Calculated properties

- tetragonal Ta-Pb compound Ta3Pb (I-42m, tetragonal): GGA-PBEsol density of states within about 0.4 eV of the Fermi energy 0.593 states/eV per atom, Hill-averaged shear modulus GH 41.41 GPa, modulus of elasticity (Hill average) 114.0 GPa, ν_VRH 0.376, longitudinal wave velocity of the polycrystalline aggregate 3.627 km s⁻¹, aggregate shear-wave velocity VS 1.617 km s⁻¹
- rhombohedral silver sulfide (Ag2S3) (R-3m, rhombohedral), 2.5 GPa: SOGGA density of states within about 0.2 eV of the Fermi energy 0.442 states/eV per atom